DFT results

A 2D sheet of VS$_{2}$ (-1.5% uniaxial strain along a shortest lattice vector) was studied in DFT-LDA (remark: doubtful), where its workfunction equals 6.2 eV.